Simulation summary

According to r²SCAN+rVV10 with HSE06 band edges, I-42d ZnSnAs2(100) grown on F-43m BeTe(100), fit 2 (remark: not checked against measurements) has a valence band offset (film relative to the substrate) of 0.75 eV and a conduction band offset (film relative to the substrate) of -0.99 eV.
At the r²SCAN+rVV10 with HSE06 band edges level, Pn-3m SiC2N4(100) grown on P-4m2 InGaSb2(100) [zincblende (110)] shows a valence band offset (film relative to the substrate) of -2.34 eV and a conduction band offset (film relative to the substrate) of 3.11 eV.
At the r²SCAN+rVV10 with HSE06 band edges level, Immm LiC(101) grown on R-3m NaErS2(10-14) (remark: 4f levels left out) shows a valence band offset (film relative to the substrate) of -1.50 eV and a conduction band offset (film relative to the substrate) of 0.00 eV.
According to r²SCAN+rVV10 with HSE06 band edges, P4_2/mnm TiO2(100) grown on F-43m AlAs(100) has a valence band offset (film relative to the substrate) of -2.75 eV and a conduction band offset (film relative to the substrate) of -1.36 eV.
At the r²SCAN+rVV10 with HSE06 band edges level, Pm-3m LaAlO3(110) grown on F-43m GaN(110) shows a valence band offset (film relative to the substrate) of -1.67 eV and a conduction band offset (film relative to the substrate) of 0.20 eV.
At the r²SCAN+rVV10 with HSE06 band edges level, I-42d CuAlS2(101) grown on P-62m CaP(10-10) shows a valence band offset (film relative to the substrate) of -1.28 eV and a conduction band offset (film relative to the substrate) of 0.83 eV.
At the r²SCAN+rVV10 with HSE06 band edges level, Ia-3 Y2O3(110) on Pm-3m Sr3BiN(110) shows a valence band offset (film relative to the substrate) of -4.32 eV and a conduction band offset (film relative to the substrate) of 0.63 eV.
At the r²SCAN+rVV10 with HSE06 band edges level, Pm-3m Ca3SnO(110) grown on F-43m GaP(110) shows a valence band offset (film relative to the substrate) of 1.85 eV and a conduction band offset (film relative to the substrate) of -0.12 eV.